We ran r²SCAN+rVV10 on a free-standing ZrO₂ slab (parent phase: monoclinic P21/c, orientation: (111), cation layers: 5) (2 × (O → NH) per face per cell, cell area 49 Å²) (remark: not checked against measurements) and found that its specific surface energy (mean of both faces, relative to the crystal and free NH3 and H2O at 0 K) is 2.20 J m-2, its excess energy over the bulk monoclinic (P21/c) polymorph and free NH₃ and H₂O molecules at 0 K is 678.4 meV per cation and its substitution energy relative to the clean slab, per O replaced by NH, with NH₃ as reactant and H₂O as by-product (negative if exothermic) is 0.980 eV.

When a nonpolar o-phase (Pbcn) Hf₀.₅Zr₀.₅O₂ (101) film with 12 layers of metal ions and vacuum on both sides (hkl relative to a 4.9 Å × 5.7 Å × 5.2 Å cell, alternating Hf and Zr cation planes, unpassivated) is calculated with r²SCAN+rVV10 (remark: not checked against measurements), the specific surface energy (mean of both faces) is 1.79 J m-2, the relative energy ΔE referenced to monoclinic P21/c bulk is 512.1 meV per cation, the E_rel of the parent crystal (reference: bulk monoclinic P21/c) is 131.9 meV per cation and the magnitude of the vacuum potential step across the slab is 0.07 eV.

We ran PBEsol on r²SCAN+rVV10 geometries on a free-standing (100) film of 8 cation layers cut from tetragonal (P42/nmc) HfO2 (indexed on a 3.6 × 3.6 × 5.2 Å cell, with 1 HCl taken up on each face per 37 Å² cell) (remark: not checked against measurements) and found that its specific surface energy (mean of both faces, relative to the crystal and free HCl at 0 K) is 0.51 J m-2, its ΔE vs. bulk m-phase (P21/c) and free HCl at 0 K is 281.0 meV per cation and its E_rel of the parent crystal (reference: bulk monoclinic P21/c) is 134.8 meV per cation.

When a freestanding anatase (I41/amd) TiO₂ (112) slab with 6 cation layers (1 × (O → 2 Cl) per face per cell, cell area 29 Å²) is calculated with PBEsol on r²SCAN+rVV10 geometries (remark: not checked against measurements), the specific surface energy (mean of both faces, relative to the crystal and free HCl and H2O at 0 K) is 0.47 J m-2, the oxygen-to-chlorine substitution energy of the bare film per O replaced by 2 Cl (reactant HCl, byproduct H₂O, negative if favorable) is -0.746 eV and the magnitude of the vacuum potential step across the slab is 0.00 eV.